| Compound | Space group | System | Theory | Total spin population on the Cl atoms [electrons] | Total spin population on the O atoms [electrons] | Total spin population on the Zr atoms [electrons] |
|---|---|---|---|---|---|---|
| monoclinic zirconium oxide | P21/c | Cl_{O}–v_{O} complex, q = -2, S = 1/2, 4-fold and 3-fold coordinated O sites with mean Zr–O distances of 2.21 and 2.09 Å, approximate C1 symmetry | HSE | 0.01 | 0.26 | 0.73 |